First-principles data

| Compound | Symmetry | Theory | Remark | Energy relative to the composition-weighted average of AlSb and InSb in their F-43m forms [meV atom⁻¹] |
|---|---|---|---|---|
| tetragonal AlInSb2 | P-4m2 | revPBE+D3(BJ) | doubtful: it includes the strain energy of another functional's geometry | 9.549 |